Simulation summary

With r²SCAN, we obtain for Nb3YO6 (P6322, hexagonal) a shear modulus of 108 GPa and a Young's modulus of 268 GPa. With HSE06, we obtain for W2Cd2K2Te4Br3Cl3 (R3, rhombohedral) a computed band gap of 1.44 eV. Experimentally, V2CuS4 (spinel, Fd-3m) has a density of 4.12 g/cm³ (X-ray density). Calculations on V2CuS4 (F-43m, cubic) with r²SCAN yield a density of 4.09 g/cm³, an energy above competing phases of 13 meV/atom and a cohesive energy of 4.58 eV/atom. As measured, SiS2 (Ibam) has a formation enthalpy of -250.6 kJ/mol, or -0.8658 eV/atom (298 K). Calculations on silicon(IV) sulfide (SiS2) (Pna21, orthorhombic) with r2SCAN+rVV10 yield an energy of formation of -0.72 eV/atom. With r²SCAN, we obtain for the (-112) surface plane of Cs2TiSnW2O16As2 (P1, triclinic) a surface energy of 0.44 J/m2. With r²SCAN, we obtain for SnBe2P2Se (I-4m2, tetragonal) an electronic permittivity by r2SCAN of 8.07. With DD-RSH-CAM with spin-orbit coupling, we obtain for KSbS2 (C2/c, monoclinic) a computed excess of the least direct gap over the band gap by DD-RSH-CAM of 0.11 eV. Calculations on Li7N2H (R-3m, rhombohedral) with r2SCAN+rVV10 yield a density of 1.22 g/cm³, an energy above competing phases of 36 meV/atom and a cohesive energy of 2.76 eV/atom.